DFT results

ordered In0.75Ga0.25Se in #156 was studied in PET-OMat-S+D3(BJ) (machine-learned potential), where its Hill-averaged shear modulus G_H equals 15.12 GPa, its VRH Young's modulus equals 38.26 GPa, its stiffness matrix element C11 equals 66.78 GPa, its stiffness matrix element C12 equals 21.89 GPa, its stiffness matrix element C13 equals 11.75 GPa and its stiffness matrix element C33 equals 35.41 GPa.

A Te-for-P substitution (TeP) in FeRuCaP2 in #119 (1 in 10) was studied in v2-sregTM, where its density of states within about 0.4 eV of the Fermi energy equals 0.441 states/eV per atom.